Calculated properties

With r2SCAN, we obtain for Zn migration by the interstitial mechanism in Ta (Im-3m) (remark: this method missed its lab check) an energy of the highest saddle above the substitutional guest of 3.63 eV.